At the RPBE level, Al-doped Ir Σ5 (310)[001] symmetric tilt grain boundary (fcc) (one solute atom per 0.94 nm²) (remark: the same calculation in r2SCAN missed its lab check) shows an E_seg,min (from a bulk Ir substitutional site, negative if bound) of -0.19 eV.